- a free-standing (001) film of 6 cation layers cut from polar orthorhombic (Pca21) Hf0.5Zr0.5O2, polar axis c, Hf and Zr in alternate planes, 1×2 cell, with 3 × (OH⁻ added on the positive face and H⁺ added on the negative face) per 53 Å² cell: PBEsol on r2SCAN+rVV10 geometries (remark: not checked against measurements; sensitive to the arrangement of H) vacuum level step across the film (positive-polarization side minus negative-polarization side) 0.62 eV